First-principles data

## Cs1 Se3 Te1 [P2_1/c, monoclinic], substitutional antimony on the selenium site, 4e site, x = 0.45, y = 0.2, z = 0.58, in the growth limit that most favours the defect
r²SCAN+rVV10 with HSE06 band edges results
formation energy at the VBM for charge state +1: 1.23 eV
formation energy at the VBM for charge state 0: 1.27 eV
formation energy at the VBM for charge state -1: 1.53 eV